Computed values

crystal & space group & functional & volume [Å³ per atom] \\
\hline
monoclinic Na₂Ag₂ThS₄ & No. 12 & PET-OMat-S (machine-learned potential) & 23.6 \\